compound	symmetry	system	method	remark	result
reaction Al(C2H5)3* + TiCpCl3* → Al(C2H5)3Cl* + TiCpCl2* on Al-terminated γ-TiAl(110)	-	-	harmonic transition-state theory on rev-vdW-DF2	this method missed its lab check on barriers; only an estimate, as no saddle converged	log10 of the forward reaction rate per site in s⁻¹ at unit coverages and 200 °C 7.4; log10 of the forward reaction rate per site in s⁻¹ at unit coverages and 300 °C 8.0; log10 of the forward reaction rate per site in s⁻¹ at unit coverages and 400 °C 8.4; log10 of the reverse rate constant in s⁻¹ at 300 °C, per site at unit coverages 0.8
β-Si3N4	-	Er on the Si site (ErSi), in the growth that favours it most, with chemical potentials relative to the elements of -3.07 eV for Er and -1.6 eV for Si	r²SCAN with HSE06 band edges	not converged with the cell's size; the guest's 4f shell is frozen; not checked against measurements	defect formation energy at the valence band maximum (q = 0) 5.09 eV; defect formation energy at the valence band maximum (q = -1) 5.89 eV; defect formation energy with EF halfway between the VBM and CBM 3.01 eV
HfZrO4	P21	W on the Zr site (WZr), an ordered alloy	r²SCAN	-	Bader charge of the W atom in charge state +2 3.15 e; Bader charge of the W atom in charge state +1 2.83 e; Bader charge of the W atom in charge state 0 2.46 e; Bader charge of the W atom in charge state -2 1.65 e; Bader charge of the W atom in charge state -3 1.28 e; Bader charge of the W atom in charge state -4 1.04 e
clean Ir(111) surface	-	O atom (bonded to C, and to Ir of the surface) of intact adsorbed acetone, coverage 0.98 per nm²	r²SCAN+rVV10	-	interatomic distance between bonded O and C atoms 1.24 Å; interatomic distance of the O-Ir bond (adsorbate to substrate) 2.13 Å; height h above the top non-H atom of the adsorbate-free slab 2.2 Å
low-density amorphous InGaZnO4 (5.24 g/cm³)	-	O atom (bonded to 1 In and 3 Zn; to 2 In and 2 Zn without the defect; 3.96 Å from the defect) at an O vacancy holding one H (charge +1; as H on metal; the missing O was bonded to 1 In, 1 Ga and 1 Zn; nearest metals Ga at 1.6 Å, Zn at 2.1 Å, In at 2.5 Å, Zn at 3.0 Å and In at 3.6 Å)	HSE06 on r²SCAN geometries	such values missed their lab check; a learned potential made the glass	¹⁷O quadrupole coupling constant (C_Q) -3.35 MHz
surface reaction Si3H8_ads + Br_ads → SiH3SiH2SiH2_ads + HBr_ads on Si-terminated tetragonal MoSi2(112)	-	-	optB88-vdW//rev-vdW-DF2	not checked against measurements	reaction energy with each species adsorbed separately 0.68 eV
one Ne atom on free-standing monolayer h-BN with a triangular nine-atom hole (six B and three N) whose 9 rim atoms each carry one H	-	-	rev-vdW-DF2 on r²SCAN+rVV10 geometries	r2SCAN+rVV10 missed its lab check on the few such cases measured; partly strain, at r2SCAN+rVV10's lattice constant	diffusion barrier through the sheet, starting from the physisorption site 0.043 eV
gaseous C2F5CN⁺	-	doublet, much stretched, cation of: pentafluoropropionitrile	ωB97X-D3(BJ)	DFT may falsely share the charge between the ion's pieces	ZPE 0.931 eV
Hf-alloyed RP Sr2TiO4 (1 Ti → Hf per 4 f.u.)	-	stress-free, space group P4/m	r²SCAN+rVV10	not checked against measurements	average Sr–ligand bond length 2.668 Å; min. Sr bond length 2.441 Å; CN_eff(Sr) 8.3; maximum deviation of strontium from its ideal crystallographic position 0.11 Å; average Hf–ligand bond length 2.048 Å; min. Hf bond length 2.028 Å
reaction Ru(PhEt)(chd)* + O* → Ru(PhEt)* + cyclo[CH(O)CH2CH2CHCHCH]* on Ru(10-15)	-	PhEt: ethylbenzene, chd: 1,3-cyclohexadiene	optB88-vdW//rev-vdW-DF2	the same calculation in rev-vdW-DF2 missed its lab check; a bond is so stretched that an adsorbate may be little more than its pieces; the barrier may be far too high, as the path may not begin at the reactant's lowest pose; the path may not begin at the reactant's pose; DFT didn't follow the whole path	activation barrier with respect to the separately adsorbed reactants 3.28 eV
GaN	P63mc	Ga-site Fe at an a+c mixed threading dislocation (TMD), Burgers vector 1/3⟨11-23⟩, line along [0001], glide plane (1-100), lowest core structure found, one defect per 10.4 Å of line	r²SCAN	this method missed its lab check in Si; may not be converged with the cell's size; the clean core glided as it trapped holes	binding energy to the dislocation (positive = attractive) at a Fermi level 0.5 eV above the VBM 1.17 eV; binding energy to the dislocation (positive = attractive) at a Fermi level 1.99 eV above the VBM 1.00 eV
monoclinic HfO2	-	complex formed by Al on the Hf site and Al on the Hf site (AlHf–AlHf), charge -2, atom: Al with 5 O at 1.85 to 2.02 Å, part of the defect	r²SCAN	-	net Bader charge on Al in the ground state 2.51 e
amorphous Ga2O3	-	O atom (bonded to 3 Ga; 3.78 Å from the defect) at interstitial H (charge +1; as a hydroxyl; nearest metals Ga at 2.4 Å, Ga at 2.5 Å, Ga at 3.0 Å, Ga at 3.3 Å and Ga at 3.4 Å)	HSE06 on r²SCAN geometries	such values missed their lab check; a learned potential made the glass	¹⁷O quadrupole coupling constant (C_Q) 4.69 MHz
self-diffusion along the symmetrical Σ9 (114)[1-10] tilt boundary in face-centered cubic aluminum	-	-	RPBE	the same calculation in r2SCAN missed its lab check	Q ∥ [1-10] (incl. any defect formation) 0.47 eV; Q ∥ [22-1] (incl. any defect formation) 1.07 eV; change in diffusion activation energy from bulk to boundary (direction of lowest activation energy) -0.77 eV
clean Rh(111) surface	-	C atom (bonded to 3 H and O) of intact adsorbed MeOH, coverage 1.01 per nm²	r²SCAN ΔSCF on r²SCAN+rVV10 geometries	not checked against measurements	core-level C 1s binding-energy shift (relative to C bonded to 3 H and O in gaseous MeOH, after adding the adsorbate-free surface's work function) -1.20 eV; initial-state part of the C 1s shift (relative to C bonded to 3 H and O in gaseous MeOH, after adding the adsorbate-free surface's work function) 1.44 eV; final-state (screening) part of the C 1s shift (relative to C bonded to 3 H and O in gaseous MeOH, after adding the adsorbate-free surface's work function) -2.64 eV
TiAl3	I4/mmm	V_Ti–Cl complex, Cl next to 3 Ti and 9 Al, one Al atom moved from its own site to a site of Ti	RPBE on rescaled r²SCAN geometries	not checked against measurements	binding energy of interstitial chlorine to the vacancy excluding ZPE (positive for attraction) 3.06 eV; energy released when the vacancy captures an interstitial Cl atom (positive if exothermic, with r²SCAN zero-point correction) 3.09 eV
Nb(N(CH3)2)5 + SiH4 → Nb(N(CH3)2)4(SiH3) + HN(CH3)2 (silylation, gas phase)	-	-	r²SCAN-D4//ωB97X-D3(BJ)	not checked against measurements	298 K activation enthalpy for the singlet channel measured from the separated-reactant asymptote 110.7 kJ/mol
clean Co(0001) surface	-	reaction Hf(NMe2)4 → Hf(NMe2)3* + NMe2* (Hf(NMe2)4 = tetrakis(dimethylamido)hafnium) at a full inhibitor layer of ethanol (bound by EtOH → C2H5O* + ½ H2; 5.4 per nm²), less one molecule per cell,, 1.47 nm² cell	optB88-vdW//r²SCAN+rVV10	not checked against measurements; the reference layer relaxed to a lower form	reaction energy to the adsorbed products, relative to the separated reactants 1.12 eV
cluster of 4 Ta atoms on graphene	-	lowest form found, unreacted with the surface	PBEsol	the same calculation in r2SCAN+rVV10 missed its lab check	binding energy per atom relative to isolated adatoms (positive = bound) 3.28 eV; dissociation energy for loss of one atom as an isolated adatom 4.49 eV; energy per atom relative to the bulk metal 3.45 eV; average binding energy per atom of the supported cluster, free-atom reference (positive = bound) 5.48 eV; energy required to break up into separate 2- and 2-atom clusters on the surface 5.78 eV
the aqueous cleavage of the Si-Si bond of Si(SiH3)(OH)F-SiH3 (a cluster model of silicon) by HF2⁻	-	3 further explicit waters, etchant at 1 mol/L, associative path	r²SCAN-D4/SMD//B3LYP-D4	this method missed its lab check	reactant-complex free energy at 25 °C, referenced to the free reactants 12.4 kJ/mol; Gibbs energy of activation for TS1 measured from the separated reactants (Si-F formation and H transfer, 25 °C) 17.1 kJ/mol; Gibbs energy change from the separated reactants to the first intermediate (adduct) at 25 °C 3.3 kJ/mol; ΔG‡ of TS2 (Si–Si scission, 25 °C) measured from the separated reactants 48.0 kJ/mol; G(INT2) − G(separated reactants) at 25 °C (bond broken, new group on the center) 35.8 kJ/mol; relative free energy of TS3 (2 H transfers, 25 °C, isolated reactants = 0) 32.1 kJ/mol
amorphous SiO2 with 4.1 OH per nm²	-	reaction [C2H3O2]* + Mo(PhEt)2 → [C2H3O2]Mo(PhEt)* + PhEt (Mo(PhEt)2 = bis(ethylbenzene)molybdenum) at a full inhibitor layer of acetic acid (bound by AcOH + OH* → C2H3O2* + H2O; 3.4 per nm²), less one molecule per cell,, 1.45 nm² cell, gas at 10 Pa	transition-state theory on HSE06-D3(BJ)//r²SCAN+rVV10	not checked against measurements; from a constrained structure, not a true saddle; one patch of a glass that a learned potential made; the constraint may raise the top; the products lie above the transition state; the slab has a lower form; with estimated vibrations	log10 of the reactive sticking probability at 250 °C -20.3
Y-doped polar orthorhombic ZrO2 (Pca2₁) with Y on 12.5% of cation sites, compensating vacancies on 3.12% of O sites, and the dopants filling adjacent cation planes normal to b in turn	-	stress-free, Zr28Y4O62 cell	HSE06 on r²SCAN+rVV10 geometries	not checked against measurements; the polar phase is strongly distorted	theoretical band gap (counting any defect levels) 5.4 eV
CH3CNCH3(ads) → CH3NCCH2(ads) + H(ads) on Al3Sc(111) with mixed Al/Sc termination	-	-	optB88-vdW//rev-vdW-DF2	not checked against measurements	reaction energy with each species adsorbed separately 0.02 eV
TaSi2	P6222	Na on the Ta site (NaTa)	PBEsol on r²SCAN geometries	not checked against measurements	Na impurity formation energy, referenced to bulk Na and bulk Ta 3.84 eV